Simulation summary

Calculations on intermetallic Ti2CrMoAl12 in P4/mmm, #123 (uniaxially strained by +2.25% along [100], zero transverse strain) with MACE-MPA-0 (machine-learned potential) yield an E_strained − E_unstrained of 4.135 meV per atom and a uniaxial stress (tension positive) of 3.817 GPa.

With GGA-PBEsol, we obtain for strontium zinc hafnium oxide (SrZnHf2O6) in P4/mmm, #123 a heat of formation of -2.8 eV/atom.

With GGA-PBE, we obtain for LuCr2Co2B in Cmm2 a heat of formation of -0.2 eV/atom.

Calculations on Mn3PtNi2Sb3 in P3m1 (-3% biaxial strain in the (0001) plane) with GGA-PBEsol yield an out-of-plane strain ε_⊥ for the (0001) orientation of 3.093 %.

With GGA-PBE, we obtain for barium calcium tin oxide (BaCaSn2O6) in Pm, #6 a computed band gap of 1.2 eV.

With HSEsol, we obtain for sodium lanthanum zirconium oxide (NaLaZr2O6) in Amm2, #38 a computed minimum direct band gap of 5.229 eV.

With vdW-DF2, we obtain for hafnium niobium nitride (HfNb5N6) in P-6m2, #187 an average DOS within approximately ±0.4 eV of the Fermi level of 0.272 states/eV per atom.

With LDA, we obtain for CuGaS2 in P3m1 (-4.5% biaxial strain in the (0001) plane, other dimensions held) a computed band gap of 0.0 eV. When unstrained CuGaS2 (I-42d) is measured, the band gap is 2.5 eV (77 K, direct, A transition, E parallel c, wavelength derivative reflectivity).